SevenNet-l3i5 (machine-learned potential) run on CaCP2 (space group R-3m) (remark: doubtful: it relaxed to a cell whose proportions differ from the given one's by over 8%) finished: lowest zone-center optical phonon frequency (negative if imaginary) = 122.9 cm-1
GGA-PBEsol run on NbC (space group P-6m2), on the lattice of NbN finished: lowest zone-center optical phonon frequency (negative if imaginary) = 545.5 cm-1, ab-plane electron-phonon resistivity at 300 K = 37.49 μΩ-cm, c-axis ρe-ph at 300 K = 36.51 μΩ-cm, electron-phonon coupling constant λ = 1.247, electronic mean free path ℓ at 300 K = 2.092 nm [measured: unstrained NbC (Fm-3m): electron–phonon coupling constant 0.61; unstrained NbC (NaCl type, Fm-3m): resistivity 34 μΩ cm; unstrained NbC (cubic, Fm-3m): resistivity 51.1 μΩ cm]